DFT results

DD-PBE0 on HSE06 geometries gives a substitutional gallium impurity at the aluminum site paired with a substitutional magnesium impurity at the aluminum site in wurtzite aluminum nitride (P6₃mc) (charge 0, spin 1/2, about Cs symmetry, nucleus: N with 3 Al at 1.84 to 1.88 Å and 1 Mg at 1.99 Å, 3.31 Å from the atom with the most spin, mean of 2 alike) a ¹⁴N isotropic hyperfine coupling constant of 1.62 MHz, a ¹⁴N dipolar HFCC A_dip (A∥ = A_iso + 2A_dip) of 2.29 MHz and a Voronoi spin population of the atom of 0.042 electrons.

DD-PBE0 on HSE06 geometries predicts that N on B's site next to a vacancy of B in h-BN (P63/mmc) (at the measured lattice, charge 0, spin 1/2, about Cs symmetry, nucleus: N with 2 B at 1.38 to 1.40 Å, 2.47 Å from the atom with the most spin) has a ¹⁴N isotropic hyperfine coupling constant of 102 MHz, a ¹⁴N dipolar HFCC A_dip (A∥ = A_iso + 2A_dip) of 18.9 MHz, a ¹⁴N nuclear quadrupole coupling constant of 0.76 MHz and a Voronoi spin population of the atom of 0.386 electrons.